DFT results

Calculations on VW4Cr (space group P4/mmm) with r²SCAN yield a vanadium 3d density of states at the Fermi energy per eV per vanadium atom of 0.38, a tungsten 5d density of states at the Fermi energy per eV per tungsten atom of 0.29 and a chromium 3d density of states at the Fermi energy per eV per chromium atom of 0.49.
Calculations on Sr2PdSn (space group Amm2) with r²SCAN yield a hyperbolic bandwidth of 0.30 eV and an absorptive part ε_2 of the interband dielectric function averaged from 800 to 2500 nm of 12.